Simulation summary

ZnBeSi₂N₄ (010) surface [Pc], against: InP | band alignment (HSE06, as a correction to r²SCAN+rVV10) | conduction-band discontinuity with respect to InP (HSE06 hybrid functional, lowest-energy surface): 2.88 eV | hybrid-functional (HSE06) hole barrier ΔEv from InP for the most stable surface: 1.63 eV | lowest carrier injection barrier from InP calculated with the HSE06 hybrid functional: 1.63 eV
Sr₃Sc₂O₆ (001) surface [I4/mmm] | band alignment (HSE06, as a correction to r²SCAN+rVV10) (remark: about 0.5 eV less on a face of like energy) | conduction-band discontinuity with respect to InP (HSE06 hybrid functional, lowest-energy surface): 2.80 eV